[MACE-MPA-0 (machine-learned potential)] CaCu2P2 (#129): lowest optical phonon at the zone centre (negative if imaginary) = 52.86 cm⁻¹